Calculated properties

At the G₀W₀@r2SCAN level, BaMgFe₄O₈ (space group P3̄1m, trigonal) (start: r²SCAN) shows a G₀W₀(r²SCAN) bandgap of 4.20 eV, a G0W0/r2SCAN lowest spin-allowed direct bandgap of 4.20 eV, an exchange splitting of the conduction band minimum from G0W0 on top of r2SCAN of 0.00 eV and a VBM spin splitting from G0W0 with an r2SCAN starting point of 0.00 eV.